{"compound": "ZrGe2", "space_group": "Cmcm", "method": "DFT-r2SCAN", "work of adhesion W_ad on Zn(0001) (r2SCAN) [J/m^2]": 1.10, "interface energy γ_int with the (0001) face of zinc from r²SCAN [J/m^2]": 0.58, "ratio of work of adhesion to work of cohesion for the interface with Zn(0001) (DFT-r2SCAN)": 1.419}